First-principles data

Si(110), with one H on each top Si atom, gain peak (mostly the Si-H stretch of SiH bonded to three Si; the higher in wavenumber of 2 such) in the infrared difference spectrum (after less before, reacting groups only, field normal to the surface, 20 cm-1 line width) of the step Si-H* + SiMe3(NMe2) → Si-SiMe3* + HNMe2, 1.3 nm² cell / r²SCAN+rVV10 (remark: not checked against measurements; this method's intensities are noisy on Si and Ge, and weak ones by twofold or more; the product may have lower forms) / IR intensity increase ΔI per cell, as one line of the same peak height: 2.9 km/mol
Q³ α-cristobalite SiO<sub>2</sub>(101) surface (4.9 SiOH nm⁻²), gain peak (mostly the O-H stretch of hydrogen-bonded OH bonded to Si; the lower in wavenumber of 2 such) in the infrared difference spectrum (after less before, reacting groups only, field normal to the surface, 20 cm-1 line width) of the step O-H* + HfCp(NMe2)3 → O-Hf(C5H5)(NMe2)2* + HNMe2, 1.6 nm² cell / r²SCAN+rVV10 (remark: not checked against measurements; the product may have lower forms) / IR intensity increase ΔI per cell, as one line of the same peak height: 860 km/mol